First-principles data

Formula	Symmetry	Functional	Remark	Result
cubic rubidium magnesium cadmium fluoride Rb2MgCdF6	Fm-3m, no. 225	r2SCAN	doubtful: two programs disagree under PBEsol	harmonic mean of the directional hole effective masses 8.562 mₑ
tetragonal lithium indium aluminum selenide Li2InAlSe4	I-4, no. 82	PBEsol	-	harmonic mean of the directional hole effective masses 0.579 mₑ; Voigt–Reuss–Hill shear modulus 15.04 GPa; Hill Young's modulus E_H 39.62 GPa; C11 48.23 GPa; C12 25.87 GPa; C13 31.99 GPa